{"formula": "electron-impact fragmentation of IrOBr gas into the cation IrBr⁺ and the atomic anion O⁻", "xc": "PBE0-D3(BJ)//ωB97X-D3(BJ)", "remark": "not checked against measurements", "thermochemical threshold E_th(0 K) [eV]": 12.40}
{"formula": "the gas-phase dissociative electron attachment e⁻ + TiH3 → TiH2⁻ + H", "xc": "B2GP-PLYP-D3(BJ)//ωB97X-D3(BJ)", "remark": "not checked against measurements; a ground state's spin is unsure", "thermochemical threshold E_th(0 K) [eV]": 1.96}
{"formula": "gas-phase ion-pair formation e⁻ + NiF(dmap) → Ni(dmap)⁺ + F⁻ + e⁻", "case": "dmap: 1-dimethylamino-2-propoxo", "xc": "PBE0-D3(BJ)//ωB97X-D3(BJ)", "remark": "not checked against measurements", "thermochemical threshold E_th(0 K) [eV]": 8.32}
{"formula": "fragmentation of gaseous Co(SiH3)(CO) into Co(CO) and SiH3⁻ upon electron capture", "xc": "PBE0-D3(BJ)//ωB97X-D3(BJ)", "remark": "not checked against measurements", "thermochemical threshold E_th(0 K) [eV]": 1.42}
{"formula": "CHFI + F⁻ channel of DEA to gaseous CHF2I", "xc": "CCSD(T)//ωB97X-D3(BJ)", "remark": "not checked against measurements", "thermochemical threshold E_th(0 K) [eV]": 1.59}
{"formula": "AsF3 + F⁻ channel of DEA to gaseous AsF4", "xc": "ωB97M-V//ωB97X-D3(BJ)", "remark": "not checked against measurements", "thermochemical threshold E_th(0 K) [eV]": -1.91}
{"formula": "gas-phase DI channel e⁻ + TaH2F3 → 2e⁻ + TaH2F2⁺ + F", "xc": "r2SCAN-D4//ωB97X-D3(BJ)", "remark": "not checked against measurements", "thermochemical threshold E_th(0 K) [eV]": 13.93}
{"formula": "gas-phase dissociative electron attachment e⁻ + HiPr-amd → (CH3)2CHNHC(CH3)NC(CH3)2⁻ + H", "case": "parent molecule: N,N'-diisopropylacetamidine", "xc": "PBE0-D3(BJ)//ωB97X-D3(BJ)", "remark": "not checked against measurements", "thermochemical threshold E_th(0 K) [eV]": 3.55}
{"formula": "dissociative electron capture by gaseous SnCl2(CO) to give SnCl(CO)⁻ and atomic chlorine", "xc": "B2GP-PLYP-D3(BJ)//ωB97X-D3(BJ)", "remark": "not checked against measurements", "thermochemical threshold E_th(0 K) [eV]": 2.46}
{"formula": "RhCl + H⁻ channel of DEA to gaseous RhHCl", "xc": "r2SCAN-D4//ωB97X-D3(BJ)", "remark": "not checked against measurements", "thermochemical threshold E_th(0 K) [eV]": 1.99}
{"formula": "Si(GeH3)Cl2 + Cl⁻ channel of DEA to gaseous Si(GeH3)Cl3", "xc": "PBE0-D3(BJ)//ωB97X-D3(BJ)", "remark": "not checked against measurements", "thermochemical threshold E_th(0 K) [eV]": 0.97}
{"formula": "the gas-phase ion-pair formation e⁻ + InMe(SMe) → InMe⁺ + SMe⁻ + e⁻", "xc": "ωB97M-V//ωB97X-D3(BJ)", "remark": "not checked against measurements", "thermochemical threshold E_th(0 K) [eV]": 7.16}
{"formula": "electron-impact fragmentation of HOCH2CH2OH gas into the cation HOCHCH2OH⁺ and the atomic anion H⁻", "case": "parent molecule: ethylene glycol", "xc": "r2SCAN-D4//ωB97X-D3(BJ)", "remark": "not checked against measurements", "thermochemical threshold E_th(0 K) [eV]": 9.81}
{"formula": "the gas-phase dissociative ionization e⁻ + Mo(NtBu)Me2 → MoMe2 + NtBu⁺ (rearranged) + 2 e⁻", "xc": "B2GP-PLYP-D3(BJ)//ωB97X-D3(BJ)", "remark": "not checked against measurements", "thermochemical threshold E_th(0 K) [eV]": 10.81}
{"formula": "the gas-phase dissociative ionization e⁻ + SeI2 → SeI⁺ + I + 2 e⁻", "xc": "CCSD(T)//ωB97X-D3(BJ)", "remark": "not checked against measurements", "thermochemical threshold E_th(0 K) [eV]": 10.23}
{"formula": "electron-induced cleavage of a free Sn(OH)2 molecule into neutral Sn(OH), the OH⁺ fragment ion and 2 outgoing electrons", "xc": "ωB97M-V//ωB97X-D3(BJ)", "remark": "not checked against measurements", "thermochemical threshold E_th(0 K) [eV]": 17.06}
{"formula": "gas-phase dissociative ionization e⁻ + AlH(NEt2) → AlH + NEt2⁺ (rearranged) + 2 e⁻", "xc": "r2SCAN-D4//ωB97X-D3(BJ)", "remark": "not checked against measurements", "thermochemical threshold E_th(0 K) [eV]": 7.83}
{"formula": "electron-induced cleavage of a free Ge(SiH3)3 molecule into neutral Ge(SiH3)2, the SiH3⁺ fragment ion and 2 outgoing electrons", "xc": "r2SCAN-D4//ωB97X-D3(BJ)", "remark": "not checked against measurements", "thermochemical threshold E_th(0 K) [eV]": 10.77}
{"formula": "the gas-phase dissociative ionization e⁻ + CoCl(NH2) → CoCl⁺ + NH2 + 2 e⁻", "xc": "B2GP-PLYP-D3(BJ)//ωB97X-D3(BJ)", "remark": "not checked against measurements; an electronic state is unsure", "thermochemical threshold E_th(0 K) [eV]": 12.01}
{"formula": "neutral H loss channel in DEA to gaseous NHCl2 leaving NCl2⁻ as a loosely bound complex", "xc": "B2GP-PLYP-D3(BJ)//ωB97X-D3(BJ)", "remark": "not checked against measurements", "thermochemical threshold E_th(0 K) [eV]": 1.14}
{"formula": "gas-phase dissociative electron attachment e⁻ + GeHEt2 → GeHEt + C2H5⁻", "xc": "CCSD(T)//ωB97X-D3(BJ)", "remark": "not checked against measurements", "thermochemical threshold E_th(0 K) [eV]": 2.22}
{"formula": "the gas-phase dissociative electron attachment e⁻ + Bi(OMe) → Bi + OCH3⁻", "xc": "PBE0-D3(BJ)//ωB97X-D3(BJ)", "remark": "not checked against measurements", "thermochemical threshold E_th(0 K) [eV]": 0.72}
{"formula": "electron-induced cleavage of a free Mo(CO)2(PF3) molecule into neutral Mo(CO)(PF3), the CO⁺ fragment ion and 2 outgoing electrons", "xc": "ωB97M-V//ωB97X-D3(BJ)", "remark": "not checked against measurements; a ground state's spin is unsure", "thermochemical threshold E_th(0 K) [eV]": 16.67}
{"formula": "the gas-phase dissociative ionization e⁻ + GeMe3(iPr) → GeMe3 + iPr⁺ + 2 e⁻", "xc": "r2SCAN-D4//ωB97X-D3(BJ)", "remark": "not checked against measurements", "thermochemical threshold E_th(0 K) [eV]": 10.24}
{"formula": "gas-phase dissociative electron attachment e⁻ + MoCl(PMe3)2 → Mo(PMe3)2 + Cl⁻", "xc": "PBE0-D3(BJ)//ωB97X-D3(BJ)", "remark": "not checked against measurements", "thermochemical threshold E_th(0 K) [eV]": 1.60}
{"formula": "gas-phase dissociative ionization e⁻ + Te(SiMe3)F → Te(SiMe3)⁺ + F + 2 e⁻", "xc": "r2SCAN-D4//ωB97X-D3(BJ)", "remark": "not checked against measurements", "thermochemical threshold E_th(0 K) [eV]": 11.28}
{"formula": "gas-phase dissociative electron attachment e⁻ + Ga(CH2tBu)Cl2 → Ga(CH2tBu)Cl⁻ + Cl", "xc": "r2SCAN-D4//ωB97X-D3(BJ)", "remark": "not checked against measurements", "thermochemical threshold E_th(0 K) [eV]": 2.54}
{"formula": "gas-phase dissociative electron attachment e⁻ + Sn(iPr)(NMe2)2 → Sn(iPr)(NMe2) + NMe2⁻", "xc": "r2SCAN-D4//ωB97X-D3(BJ)", "remark": "not checked against measurements", "thermochemical threshold E_th(0 K) [eV]": 0.70}
{"formula": "the gas-phase dissociative ionization e⁻ + Si(SiMe3)Cl3 → SiCl3 + SiMe3⁺ + 2 e⁻", "xc": "r2SCAN-D4//ωB97X-D3(BJ)", "remark": "not checked against measurements", "thermochemical threshold E_th(0 K) [eV]": 9.59}
{"formula": "gas-phase electron-impact dissociative ionization e + Ni(CO)3 → Ni(CO)2⁺ + CO + 2e", "xc": "PBE0-D3(BJ)//ωB97X-D3(BJ)", "remark": "not checked against measurements; the double hybrid and the other functionals disagree", "thermochemical threshold E_th(0 K) [eV]": 8.96}
{"formula": "electron-induced cleavage of a free Mo(CO)3(PH3) molecule into neutral Mo(CO)2(PH3), the CO⁺ fragment ion and 2 outgoing electrons", "xc": "r2SCAN-D4//ωB97X-D3(BJ)", "remark": "not checked against measurements", "thermochemical threshold E_th(0 K) [eV]": 15.99}
{"formula": "dissociative electron capture by gaseous PtOBr2 to give PtBr2⁻ and atomic oxygen", "xc": "B2GP-PLYP-D3(BJ)//ωB97X-D3(BJ)", "remark": "not checked against measurements; a ground state's spin is unsure", "thermochemical threshold E_th(0 K) [eV]": -0.93}